With LAK on r²SCAN geometries, we obtain for an In atom (bonded to 5 O; 3.13 Å from the defect) at interstitial H (charge -1; as H on metal; nearest metals In at 1.7 Å, Ga at 2.4 Å, In at 2.6 Å, In at 3.1 Å and In at 3.2 Å) in amorphous InGaZnO4 (remark: such values missed their lab check, which had only other elements; a learned potential made the glass; usually not the lowest form at this charge) a quadrupole coupling constant C_Q of ¹¹⁵In of -164 MHz.